Computed values

Formula, Space group, Case, Theory, Result
WTi5ZrN7, #160, -, DFT-PBEsol, density of states within about 0.4 eV of the Fermi level 0.421 states/eV per atom
Cu3ZnAl2, #74, (001) plane strained biaxially by -3.6%, DFT-PBEsol, "density of states within about 0.4 eV of the Fermi level 0.196 states/eV per atom; energy relative to the unstrained cell 29.59 meV/atom; mean in-plane stress, positive in tension -10.85 GPa"
Ca2Ni6Cu3Ag, #44, -, AM05, density of states within about 0.4 eV of the Fermi level 1.062 states/eV per atom
Zr2Nb2Cr6CoNi, #10, in the unit cell of Ta2Nb2Cr6CoNi, HSEsol, density of states within about 0.4 eV of the Fermi level 0.777 states/eV per atom
YSbS, #59, in the unit cell of YAsS, TASK, density of states within about 0.4 eV of the Fermi level 0.058 states/eV per atom
TiSn3SSe7, #6, (001) plane strained biaxially by -0.8%, r2SCAN+rVV10, "density of states within about 0.4 eV of the Fermi level 0.284 states/eV per atom; energy relative to the unstrained cell 1.190 meV/atom; mean in-plane stress, positive in tension -0.973 GPa"
CoRh2Se2S2, #74, -, DFT-PBEsol, density of states within about 0.4 eV of the Fermi level 0.585 states/eV per atom
CoRuFe16, #12, -, HSE12s, density of states within about 0.4 eV of the Fermi level 0.516 states/eV per atom
indium monoantimonide (InSb), #63, (010) plane strained biaxially by +1%, r2SCAN-L, density of states within about 0.4 eV of the Fermi level 0.412 states/eV per atom
TaRuCu3Pt, #8, "Cm ordering, 42% unlike pairs", DFT-r2SCAN, density of states within about 0.4 eV of the Fermi level 0.670 states/eV per atom; energy relative to the R3m order 0.544 meV/atom
TaWS3Se, #156, -, DFT-PBEsol, density of states within about 0.4 eV of the Fermi level 0.345 states/eV per atom
Ru2NiCuAl2, P4mm, -, DFT-r2SCAN, density of states within about 0.4 eV of the Fermi level 0.818 states/eV per atom
PtNi3Si4, Cmc21, -, optB88-vdW, density of states within about 0.4 eV of the Fermi level 0.294 states/eV per atom
tantalum(IV) selenide (TaSe2), #187, "(0001)-plane biaxial strain: +4.5%, cell clamped out of plane", r2SCAN+D3(BJ), "density of states within about 0.4 eV of the Fermi level 0.698 states/eV per atom; energy relative to the unstrained cell 57.40 meV/atom; mean in-plane stress, positive in tension 8.573 GPa"
SnC9Si2, #115, +1.2% axial strain in the [110] direction, DFT-r2SCAN, "density of states within about 0.4 eV of the Fermi level 0.035 states/eV per atom; energy relative to the unstrained cell 1.501 meV/atom; uniaxial stress, positive in tension 4.869 GPa"
C4H12AuN2O6, #15, in the unit cell of C4H12CuN2O6, vdW-DF-C09, density of states within about 0.4 eV of the Fermi level 0.110 states/eV per atom